DFT results

When [Pb(CH2N5)(H2O)4]⁺ in aqueous solution (roughly square pyramidal, singlet, ligand bound by 1 ring N; ligand, in any protonation state: 5-aminotetrazolate) is calculated with B3LYP-D4/C-PCM with 12 explicit outer waters, the ⟨r(Pb–N_ring)⟩ is 2.503 angstrom, the mean Pb–O(water) bond distance is 2.612 angstrom, the hydrogen-bond number N_HB (donor: solute, acceptor: outer waters) is 6 and the number of H-bonds accepted from outer-shell waters is 6.